NaAgP4Bi2Se12 (P1)
functional: PBE
remark: doubtful: the cell and its end members may not have kept one structure
enthalpy of mixing ΔH_mix from the P21 end members NaP2BiSe6 and AgP2BiSe6: 1.384 meV per atom